{"compound": "Ti3Si", "space_group": "P63/mmc, no. 194", "method": "r2SCAN", "density [g/cm³]": 4.61, "energy above competing phases [meV/atom]": 59, "cohesive energy [eV/atom]": 5.16, "states at Fermi level [per eV per atom]": 0.82}
{"compound": "Ga2In2Ti7B8", "space_group": "P-3m1, no. 164", "method": "r2SCAN", "density [g/cm³]": 5.67, "energy above competing phases [meV/atom]": 45, "cohesive energy [eV/atom]": 5.70, "states at Fermi level [per eV per atom]": 0.32}
{"compound": "W2NbBaN6", "space_group": "P63/mcm, no. 193", "method": "r2SCAN", "density [g/cm³]": 7.27, "energy above competing phases [meV/atom]": 407, "cohesive energy [eV/atom]": 5.75, "states at Fermi level [per eV per atom]": 0.43}
{"compound": "Ga2Fe6W", "space_group": "P-31m, no. 162", "method": "r2SCAN", "density [g/cm³]": 9.65, "energy above competing phases [meV/atom]": 116, "cohesive energy [eV/atom]": 4.62, "states at Fermi level [per eV per atom]": 0.50}
{"compound": "Sn2Cu2Ir3Hf3Sc2Sb3", "space_group": "R3m, no. 160", "method": "r2SCAN", "density [g/cm³]": 10.44, "energy above competing phases [meV/atom]": 8, "cohesive energy [eV/atom]": 5.56}
{"compound": "Al5BeMg9Cu5Te20", "space_group": "I-4, no. 82", "method": "r²SCAN+rVV10", "density [g/cm³]": 4.55, "energy above competing phases [meV/atom]": 24, "cohesive energy [eV/atom]": 3.40}
{"compound": "Bi4K5SbS10", "space_group": "R-3m, no. 166", "method": "r²SCAN+rVV10", "density [g/cm³]": 4.61, "cohesive energy [eV/atom]": 3.34}
{"compound": "Ni2Th7O12", "space_group": "P-3m1", "method": "r2SCAN", "density [g/cm³]": 10.02, "energy above competing phases [meV/atom]": 59, "cohesive energy [eV/atom]": 7.64}